{"compound": "bare Cu(111) surface", "system": "B atom (in BH2; bonded to 2 H, and to 3 Cu of the surface) of the adsorbed product of the step BH3 → BH2* + H*, coverage 1.14 per nm²", "method": "r2SCAN ΔSCF on r2SCAN+rVV10 geometries", "remark": "its lab check passed, but had no case like this; the product may have lower forms", "B 1s core-level binding energy (CLBE, Fermi-level reference, aligned to one measured peak) [eV]": 187.91}
{"compound": "4H-SiC with SiO2 films on its polar faces", "system": "added B atom (bonded to 3 C at 1.64 to 1.66 Å; 1.2 Å into the 4H-SiC from the interface at the Si face (0001) of 4H-SiC) at a Si dangling bond (backed by three C) with B in place of the Si (charge 0; 1.2 Å into the 4H-SiC from the interface at the Si face (0001) of 4H-SiC) in a stack", "method": "r2SCAN ΔSCF on HSE06 geometries", "remark": "atoms' shifts narrowly missed their lab check; one small model of the interface", "B 1s core-electron binding energy (CEBE) from the 4H-SiC VBM, with one-line calibration to experiment [eV]": 189.16}
{"compound": "clean (110) surface of GaAs", "system": "B atom (bonded to 3 F, and to As of the surface) of intact adsorbed BF3, coverage 0.74 per nm²", "method": "r2SCAN ΔSCF on r2SCAN+rVV10 geometries", "remark": "its lab check passed, but had no case like this", "B 1s core ionization energy (relative to the vacuum level of the surface with no adsorbate, calibrated using one experimental peak) [eV]": 198.18}
{"compound": "bare β-Si3N4 (0001) surface", "system": "B atom (in B2H5; bonded to 3 H and B, and to N of the surface; B-B 1.85 Å, B-surface N 1.54 Å) of reacted B2H6 (split into B2H5 (on N and Si) and H (on Si)), coverage 0.67 per nm²", "method": "HSE06 ΔSCF on r2SCAN+rVV10 geometries", "remark": "its lab check passed, but had no case like this; the surface is metastable, as it has a lower form; other products may be lower", "B 1s core ionization energy (relative to the vacuum level of the surface with no adsorbate, calibrated using one experimental peak) [eV]": 196.50}
{"compound": "clean (111) surface of Cu2O", "system": "B atom (in B2H6; bonded to 3 H, and to O of the surface) of reacted B2H6 (rearranged), coverage 0.81 per nm²", "method": "r2SCAN ΔSCF on r2SCAN+rVV10 geometries", "remark": "its lab check passed, but had no case like this; another termination may be more stable; the surface is metastable, as it has a lower form; includes a rearrangement of the slab; other products may be lower; less sure, as electrons probably drifted into a level that the hole pulls down", "B 1s core ionization energy (relative to the vacuum level of the surface with no adsorbate, calibrated using one experimental peak) [eV]": 195.07}
{"compound": "fluorinated wurtzite ZnO(10-10), with 11.9 F per nm²", "system": "B atom (in B2H6; bonded to 3 H, and to O of the surface) of reacted B2H6 (rearranged), coverage 0.75 per nm²", "method": "HSE06 ΔSCF on r2SCAN+rVV10 geometries", "remark": "its lab check passed, but had no case like this; the surface is metastable, as it has a lower form; other products may be lower", "B 1s core ionization energy (relative to the vacuum level of the surface with no adsorbate, calibrated using one experimental peak) [eV]": 196.66}